Simulation summary

C-type Gd₂O₃ by DFT (PBEsol) => unit-cell edge length a 10.72 Å, volumetric mass density 7.816 g/cm^3, average nearest-neighbor distance 2.280 Å, shortest interatomic distance involving Gd 2.277 Å; vs observed: a = 10.813 Å, density 7.6 g/cm³ (X-ray density)
Sn₄Se₅S₃ in Cm, uniaxial strain ε = -1% along [100] by PBE+D3 (remark: doubtful) => direction-averaged hole mass mh (harmonic mean) 0.741 m0